Hf2Si (P-62m), (10-10) surface, 18.8 Å film by HSE06 -> calculated band gap 0.00 eV
Lu3Ru2Ge3 (Cmcm), (010)-oriented surface, 10.5-Å-thick slab by HSE06 -> calculated band gap 0.00 eV
Au4Al (I4/m), (110) surface, 10.2 Å film by HSE06 -> calculated band gap 0.00 eV [measured: bulk Au4Al (P213): band gap = 0 eV (a metal, no gap)]
Cr3MoFe2 (Amm2) by r2SCAN (remark: doubtful) -> calculated band gap 0.00 eV